## Sr2FeO4 [I4/mmm], spins up-up-down-down
hybrid DFT (HSE06) results
net magnetic moment μ: 0.00 Bohr magnetons per atom

## BaYMn4P4 [P4/mmm], at 3 GPa
DFT (r2SCAN) results
net magnetic moment μ: 0.79 Bohr magnetons per atom

## RuNi2Pt2Pd [P4/mmm]
hybrid DFT (HSE06) results
net magnetic moment μ: 0.56 Bohr magnetons per atom

## Co5Cu4 [I4/mmm]
WC results
net magnetic moment μ: 0.93 Bohr magnetons per atom

## Mg3ZnV2O8 [R-3m], +2.4% uniaxial strain parallel to [0001]
TASK results
net magnetic moment μ: 0.14 Bohr magnetons per atom

## BaTi2InO6 [Cm], keeping the BaTi2AlO6 lattice
DFT (r2SCAN) results
net magnetic moment μ: 0.10 Bohr magnetons per atom

## ilmenite-type manganese metagermanate
PBEsol+U results
net magnetic moment μ: 0.00 Bohr magnetons per atom

## CaMn2Sb2 [P-3m1], ε_biax = +3% in the (0001) plane, all other strains zero
DFT-LDA results
remark: not the ground state
net magnetic moment μ: 1.59 Bohr magnetons per atom

## TiAu2Ga [P4/mmm]
PBEsol+SOC results
net magnetic moment μ: 0.21 Bohr magnetons per atom

## 2H-vanadium disulfide [P6_3/mmc]
HSE06+D3(BJ) results
net magnetic moment μ: 0.33 Bohr magnetons per atom

## VAu4 [C2/m], +2% biaxial strain parallel to (100)
hybrid DFT (HSE06) results
net magnetic moment μ: 0.00 Bohr magnetons per atom
experiment: unstrained VAu4 (phase not stated): saturation moment per atom 0.166 μB (4.2 K, at 44 kOe, ordered by annealing under compression)

## Co3Ga [Fm-3m]
LAK results
net magnetic moment μ: 1.37 Bohr magnetons per atom

## Co2Nb3Ge4 [C2/m], keeping the Co2Hf3Ge4 lattice
BEEF-vdW results
net magnetic moment μ: 0.12 Bohr magnetons per atom

## Co2AgCu2In [P-6m2]
DFT (r2SCAN) results
net magnetic moment μ: 0.55 Bohr magnetons per atom

## RuCoCuAl [P4mm], +3% shear deformation between [001] and [110]
MVS results
net magnetic moment μ: 0.55 Bohr magnetons per atom

## CoPt2Pd5 [I4/mmm]
DFT (r2SCAN) results
remark: doubtful
net magnetic moment μ: 0.53 Bohr magnetons per atom